We ran DFT-r2SCAN on tetragonal Lu₃Zn₂Ga (P4/mmm) (on the lattice of Y3Zn2Ga) and found that its resistivity times mean free path, ρλ (along c) is 15.64 10⁻¹⁶ Ω m².
We ran DFT-r2SCAN on tetragonal TaNbNi₂ (P4/mmm) and found that its resistivity times mean free path, ρλ (along c) is 6.288 10⁻¹⁶ Ω m².
When tetragonal PtAg₅ (P4/mmm) is calculated with DFT-PBEsol, the resistivity times mean free path, ρλ (along c) is 12.28 10⁻¹⁶ Ω m² and the energy relative to the P-62m structure is -6.03 meV/atom.
When tetragonal Ni₃CuAl₂ (P4/mmm) is calculated with DFT-r2SCAN, the resistivity times mean free path, ρλ (along c) is 10.72 10⁻¹⁶ Ω m².
We ran DFT-PBEsol on tetragonal WRuAl₂ (P4/mmm) and found that its resistivity times mean free path, ρλ (along c) is 15.08 10⁻¹⁶ Ω m².
When tetragonal Sc₂ZrAlC (P4/mmm) is calculated with DFT-r2SCAN, the resistivity times mean free path, ρλ (along c) is 16.33 10⁻¹⁶ Ω m².
We ran DFT-r2SCAN on hexagonal BaNi₃Li₂ (P6/mmm) and found that its resistivity times mean free path, ρλ (along c) is 35.11 10⁻¹⁶ Ω m².
When tetragonal SrCuZnGa₂ (I-4m2) (on the lattice of SrAuZnGa2) is calculated with DFT-PBEsol, the resistivity times mean free path, ρλ (along c) is 12.57 10⁻¹⁶ Ω m².
When Ca4SnP (P4/mmm) is calculated with DFT-r2SCAN, the resistivity times mean free path, ρλ (along c) is 27.38 10⁻¹⁶ Ω m².
We ran DFT-PBEsol on MgYLu2O (P4/mmm) (on the lattice of MgYSc2O) and found that its resistivity times mean free path, ρλ (along c) is 15.13 10⁻¹⁶ Ω m².
When trigonal SrMgCd₂Zn₂ (P-3m1) is calculated with DFT-r2SCAN, the resistivity times mean free path, ρλ (along c) is 34.84 10⁻¹⁶ Ω m².
When trigonal BaLaPd₂Sb₂ (P-3m1) is calculated with DFT-r2SCAN, the resistivity times mean free path, ρλ (along c) is 1484 10⁻¹⁶ Ω m².
We ran DFT-PBEsol on Ru2Pt (P63/mmc) and found that its resistivity times mean free path, ρλ (along c) is 5.458 10⁻¹⁶ Ω m².
When hexagonal Ru₂Ni (P-62m) is calculated with DFT-r2SCAN, the resistivity times mean free path, ρλ (along c) is 5.467 10⁻¹⁶ Ω m².
We ran DFT-r2SCAN on tetragonal Hf₄Al (I4/m) and found that its resistivity times mean free path, ρλ (along c) is 13.66 10⁻¹⁶ Ω m².
We ran DFT-r2SCAN on tetragonal Ag₃Au₂Zn (P4/mmm) (on the lattice of Mg3Au2Zn) and found that its resistivity times mean free path, ρλ (along c) is 10.22 10⁻¹⁶ Ω m².
When tetragonal Ba₄SnP (P4/mmm) (on the lattice of Sr4SnP) is calculated with DFT-PBEsol, the resistivity times mean free path, ρλ (along c) is 29.31 10⁻¹⁶ Ω m².
When tetragonal LaMgPd₂Zn (I-4m2) (on the lattice of SrMgPd2Zn) is calculated with DFT-r2SCAN, the resistivity times mean free path, ρλ (along c) is 16.57 10⁻¹⁶ Ω m².
When tetragonal RhNiP (P4/nmm) is calculated with DFT-r2SCAN, the resistivity times mean free path, ρλ (along c) is 35.02 10⁻¹⁶ Ω m².
We ran DFT-PBEsol on hexagonal Hf₂Se (P6₃/mmc) and found that its resistivity times mean free path, ρλ (along c) is 57.07 10⁻¹⁶ Ω m².
We ran DFT-r2SCAN on tetragonal SrLa₂AlC (P4/mmm) and found that its resistivity times mean free path, ρλ (along c) is 18.78 10⁻¹⁶ Ω m².
When hexagonal ZrZnCu (P-6m2) is calculated with r2SCAN+rVV10, the resistivity times mean free path, ρλ (along c) is 5.448 10⁻¹⁶ Ω m².
We ran r2SCAN+rVV10 on tetragonal RuNiCuAl₃ (P4mm) and found that its resistivity times mean free path, ρλ (along c) is 14.03 10⁻¹⁶ Ω m².
We ran BLYP on tetragonal CaPtLi₂ (P4/mmm) (on the lattice of CaPtAu2) and found that its resistivity times mean free path, ρλ (along c) is 12.62 10⁻¹⁶ Ω m².